Simulation summary

orthorhombic CuFr4Br3 [#65]
functional: DD-r2SCANH
theoretical band gap: 3.59 eV

tetragonal Sn9Y2Mg [#123], lutetium-on-yttrium substitution (Lu_Y), 1 out of 4
functional: PBEsol
substitution energy: 0.49 eV

Ra2CaSeO6 [Fm-3m], (110) surface, 5.9 Å film
functional: r2SCAN
ionization potential: 4.73 eV

tetragonal Ti4O5 [#87], lead-on-titanium substitution (Pb_Ti), 1 out of 16
functional: rMS-RPBEl
density of states within about 0.4 eV of the Fermi level: 0.440 states/eV per atom

PdTl2 [I4/mcm], (101) surface, 10.9 Å film
functional: HSE06
remark: doubtful
density of states within about 0.2 eV of the Fermi level: 0.392 states/eV per atom

tetragonal Sn2CuS4 [#141], zinc-on-copper substitution (Zn_Cu), 1 out of 4
functional: PET-MAD-S 1.6 (machine-learned potential)
substitution energy: -0.18 eV

orthorhombic ordered AlP0.75As0.125Sb0.125 [#38]
functional: PBEsol
theoretical widest gap near the Fermi level: 0.793 eV
theoretical gap between filled and empty levels: 0.793 eV

cubic GaInYLa [#216], (110) facet, d_slab = 5.3 Å
functional: optB88-vdW
remark: doubtful: it includes the strain energy of another functional's geometry
surface energy: 0.95 J/m2

Hg3ZnSeTe3 [Pmm2]
functional: PBEsol
formation energy: -0.22 eV/atom

cubic RuWGe2 [#225], neutral ruthenium vacancy (V_Ru), relative to the pure elements, supercell of 32 atoms
functional: r2SCAN
formation energy: 1.18 eV

tetragonal AlY2MgN [#123], neutral magnesium antisite on the aluminum site (Mg_Al), periodic cell with 40 atoms
functional: PBEsol
density of states within about 0.4 eV of the Fermi level: 0.336 states/eV per atom

orthorhombic Al2CuAg2 [#44], (010) facet, d_slab = 5.6 Å
functional: HSE06
density of states within about 0.2 eV of the Fermi level: 0.342 states/eV per atom

In3Ga3Al2N8 [Pm], neutral N vacancy (site 2 of 8), 32-atom cell
functional: r2SCAN+D3(BJ)-ATM
theoretical widest gap near the Fermi level: 1.806 eV
theoretical gap between filled and empty levels: 0.000 eV

rhombohedral Ga7P2As4Sb [#160], lead-on-gallium substitution (Pb_Ga) (site 3 of 7), 1 out of 21
functional: r2SCAN
remark: doubtful
net spin moment of the cell: 0.375 μB
largest spin moment on one atom: 0.063 μB

tetragonal AuRbC2 [#123], (110) facet, d_slab = 6.3 Å
functional: mBEEF
ionization potential: 5.10 eV

CaCu3O4 [Cmmm]
functional: PBEsol+DMFT
largest lasting moment of a d shell in the paramagnet: 0.469 μB
largest instantaneous moment of a d shell: 0.912 μB